Computed values

## Rb₂KAg₉Au₆ (space group Cmmm, No. 65)
r2SCAN results
E_form: -0.12 eV atom⁻¹